Simulation summary

formula; space group; case; method; remark; highest optical phonon frequency at Γ [cm^-1]; measured
β-Ga2O3; C2/m, monoclinic; -; r2SCAN+D4; without LO-TO splitting; 770; highest zone-centre phonon 772 cm⁻¹ (β, 298 K, Ag(10), highest Raman-active mode)
ordered Cs1.5Rb0.5PdTe2; C2, monoclinic; at a pressure of 1 GPa; r2SCAN meta-GGA; without LO-TO splitting; 196; -
D022 VNi3; -; -; CHGNet 0.3.0 (machine-learned potential); without LO-TO splitting; 187; -
NaLiAgBi; F-43m, cubic; -; DFT-LDA; without LO-TO splitting; 264; -
ZrVGa; I4/mmm, tetragonal; -; r2SCAN meta-GGA; without LO-TO splitting; 267; -
cubic Mn2RuSn; F-43m, cubic; ε_biax = -0.5% in the (111) plane; r2SCAN meta-GGA; without LO-TO splitting; 243; -
ordered Hg0.25Cd0.75Se0.5Te0.5; Amm2, orthorhombic; -; DFT (PBEsol); without LO-TO splitting; 169; -
La2Zr2O5Se2; I4/mmm, tetragonal; at a pressure of 6 GPa; PET-MAD-S 1.6 (machine-learned potential); without LO-TO splitting; 863; -
KAg3HfSe4; P-43m, cubic; -; r2SCAN meta-GGA; without LO-TO splitting; 251; -
ordered ScSe0.5S0.5; P63/mmc, hexagonal; -; DFT (PBEsol); without LO-TO splitting; 370; -
Ag2Al; I4/mmm, tetragonal; -; DFT (PBEsol); without LO-TO splitting; 214; -
TlScCl2F4; C2/m; -; DFT (PBEsol); without LO-TO splitting; 498; -
Ge3S2SeTe3; R3, rhombohedral; same cell size and shape as Hf3S2SeTe3; rVV10; without LO-TO splitting; 244; -
SrRhP; P-6m2; -; r2SCAN meta-GGA; without LO-TO splitting; 291; -
CaNi2AgZn2; P-3m1; -; HSE03; without LO-TO splitting; 212; -
Pt3Al; Pm-3m; -3.6% biaxial strain in the (001) plane; r2SCAN meta-GGA; without LO-TO splitting; 246; -